First-principles data

Fe2SbAsS2 (P2_1) was studied in DFT-HSE06 (remark: doubtful: it includes the strain energy of another functional's geometry), where its formation energy referenced to the P21/c phases of FeSbS and FeAsS equals 26.54 meV atom⁻¹.
Fe4SbAs3S4 (P1) was studied in DFT-PBEsol, where its formation energy referenced to the P21/c phases of FeSbS and FeAsS equals 20.28 meV atom⁻¹.